Simulation summary

compound & symmetry & system & functional & remark & result \\
\hline
Ti2Ni2Ga & P4/mbm & neutral Ti-on-Ga antisite, 30-atom cell, from the pure elements & DFT-LDA & doubtful: it includes the strain energy of another functional's geometry & formation energy 1.2 eV \\
tetragonal Zr$_{2}$Ir$_{3}$PtSi$_{4}$ & #115 & neutral Ir-on-Zr antisite defect (IrZr), 40-atom cell & HSE06 hybrid DFT & - & density of states within about 0.4 eV of the Fermi level 0.297 states/eV per atom \\
tetragonal Sc$_{2}$ZrIn & #119 & (100) slab, 8.7 Å film & r2SCAN meta-GGA & - & surface energy 1.4 J/m2 \\
Mg2Cd4Se3Te3 & Cm & Zn substituting for Mg (next to 3 Se and 1 Te), 1 in 6 & r2SCAN meta-GGA & - & lattice constant a 16.45 Å; lattice constant b 4.442 Å; lattice constant c 10.58 Å; mean distance from the doped site to its 4 nearest neighbours 2.573 Å; change in volume per atom -0.785 % \\
monoclinic Cu$_{3}$AgCd$_{2}$Si$_{2}$S$_{4}$Te$_{4}$ & #5 & - & PET-OMAD-S+D3(BJ) (machine-learned potential) & - & formation energy -0.3 eV/atom \\
orthorhombic InAl$_{2}$AsSb$_{2}$ & #44 & (010) slab, 12.9 Å film & GGA-PBEsol & - & surface energy 0.6 J/m2 \\
tetragonal CaPd$_{2}$SiP & #107 & (100) slab, 6.2 Å film & GGA-PBEsol & - & mean distance to the nearest neighbour 2.462 Å; distance between the film's outermost nuclei 4.439 Å; shortest distance between two atoms 2.257 Å \\
monoclinic Fe$_{2}$Pd$_{2}$Ni$_{5}$ & #12 & - & EAM (force field) & - & elastic Debye temperature 342.4 K \\